Simulation summary

Task: estimate the r2SCAN+rVV10 result for the ligand transfer F* + AlCl(CH3)2 → CH3* + AlFCl(CH3), which hands CH3 to a top In atom (originally bonded to 6 F; already with 1 CH3 in place of as many F) on InF3(01-12) (surface unit cell of 1.17 nm²) (remark: other bonds change too).
Answer: change in zero-point energy from the separated reactants to the separated products 0.02 eV

Task: estimate the r2SCAN+rVV10 result for the reaction InMe3 → InMe2* + Me* (dissociative adsorption) on clean monoclinic WO3(001) (surface cell area 1.08 nm²).
Answer: zero-point energy correction to the reaction energy from the separated reactants to the product 0.04 eV

Task: estimate the r2SCAN+rVV10 result for the reaction SiH4 → SiH3* + H* (dissociative adsorption) on Ni(111) clean surface (surface cell area 0.83 nm²).
Answer: zero-point energy correction to the reaction energy from the separated reactants to the product -0.03 eV

Task: estimate the r2SCAN+rVV10 result for the etch step (*Ge)GeH2F → *GeF + GeH2(g) (GeH2 leaving) on slab of Ge(111) whose top-layer atoms are each capped with one H (1.25 nm² supercell).
Answer: ΔE_ZPE to the separated products -0.15 eV